First-principles data

Formula, Case, Functional, Remark, "Impurity segregation energy at its preferred segregation site, relative to its preferred site in bulk aluminum (negative if bound) [eV]"
H at the Σ3 (111)[1-10] symmetric tilt grain boundary (coherent twin) in fcc Al, 1.21 solute atoms per nm², RPBE, the same calculation in r2SCAN missed its lab check; the solute's site lies off the boundary plane, -0.03